At the r²SCAN+rVV10 level, MoCl5 adsorbed on Ge(100)-(2×1), with one H on each dimer atom (coverage 0.78 per nm², intact) (remark: the gap nearly closes, so it's sensitive to the cell and method) shows a shortest bond from adsorbate Mo to surface H of 1.96 Å and a largest change in Mo-Cl bond length on adsorption of 0.084 Å.